Simulation summary

According to LAK on r2SCAN geometries, an O atom (neighbours Ga at 1.81 Å (which has 3 O), Zn at 1.89 Å (4 O), Zn at 1.97 Å (5 O); 2.59 Å from the defect) at an O vacancy (charge +1; the missing O was bonded to 1 In, 1 Ga and 1 Zn; nearest metals Ga at 1.9 Å, In at 2.1 Å, Zn at 2.7 Å, Zn at 2.8 Å and Zn at 3.4 Å) in InGaZnO4 (amorphous, low density, 5.53 g/cm³) (remark: not checked against measurements; a learned potential made the glass; it may ionize in a larger cell; this form is never the stable one in HSE06) has an isotropic ¹⁷O hyperfine coupling of -68.1 MHz, a principal ¹⁷O hyperfine value (smallest in size) of -57.9 MHz, a principal ¹⁷O hyperfine value (middle in size) of -58.2 MHz and a principal ¹⁷O hyperfine value (largest in size) of -88.2 MHz.